Within HSE06 hybrid DFT, V_Ta× (site 2 of 3) in intermetallic Ta3Mo [No. 139] (32-atom cell) is found to have an electronic DOS in a window of about ±0.4 eV centered on the Fermi energy of 0.889 states/eV per atom. Sb substituting for Hf (12-fold site) in Hf5Te4 [I4/m] (1 in 15) was studied in HISS, where its electronic DOS in a window of about ±0.4 eV centered on the Fermi energy equals 0.413 states/eV per atom. Within GGA-PBEsol, O_i× in intermetallic WCr4 [No. 87] (25-atom cell) is found to have an electronic DOS in a window of about ±0.4 eV centered on the Fermi energy of 0.873 states/eV per atom. Within HSE06 hybrid DFT, a neutral Ca vacancy (site 1 of 2) in Ca8As5S [I-4] (28-atom cell) is found to have an electronic DOS in a window of about ±0.4 eV centered on the Fermi energy of 0.001 states/eV per atom. Nb_Ti (next to 8 Al and 4 Ti) in intermetallic Ti3InAl2 [No. 123] (1 in 12) was studied in HSE06 hybrid DFT, where its electronic DOS in a window of about ±0.4 eV centered on the Fermi energy equals 0.520 states/eV per atom. Within r2SCAN+SOC, Al_Ga in intermetallic SrMgPd2Ga [No. 119] (1 in 5) is found to have an electronic DOS in a window of about ±0.4 eV centered on the Fermi energy of 0.434 states/eV per atom. Within r2SCAN-L, I_Te in palladium tin telluride Pd6SnTe2 [No. 189] (1 in 6) is found to have an electronic DOS in a window of about ±0.4 eV centered on the Fermi energy of 0.423 states/eV per atom. Within GGA-PBEsol, Ta_Zr (next to 4 Al, 4 Pd and 4 Zr) in intermetallic Zr3Pd2Al [No. 123] (1 in 12) is found to have an electronic DOS in a window of about ±0.4 eV centered on the Fermi energy of 0.854 states/eV per atom. La_Mg× in intermetallic Mg3La3PdAu2 [No. 157] (54-atom cell) was studied in HSE06 hybrid DFT, where its electronic DOS in a window of about ±0.4 eV centered on the Fermi energy equals 0.713 states/eV per atom. Within GGA-PBEsol, the gadolinium bismuth oxide Gd6BiO12 [No. 148] is found to have an electronic DOS in a window of about ±0.4 eV centered on the Fermi energy of 0.282 states/eV per atom, a spin polarization near the Fermi level of 94.78 % and a largest local magnetic moment (spin contribution) of 6.801 Bohr magnetons. V_La× (16-fold site) in intermetallic La3Pt7Ag2 [No. 12] (36-atom cell) was studied in r2SCAN meta-GGA, where its electronic DOS in a window of about ±0.4 eV centered on the Fermi energy equals 0.516 states/eV per atom. Within GGA-PBEsol, the lanthanum palladium telluride LaPd6Te2 [No. 8] is found to have an electronic DOS in a window of about ±0.4 eV centered on the Fermi energy of 0.489 states/eV per atom.